Within OFR2, C14H14PtO16 in P-1 is found to have a conduction-band effective mass of 1.85 m0.

rhombohedral AuNa4I5 in R-3m, #166 was studied in mBJ, where its conduction-band effective mass equals 0.98 m0.

Within DFT-r2SCAN, orthorhombic InBiPb2S5 in Cmc21, #36 (remark: doubtful) is found to have a conduction-band effective mass of 0.36 m0.

Within N12, monoclinic C2H4N2NiSe4 in P21/c, #14 is found to have a conduction-band effective mass of 2.70 m0.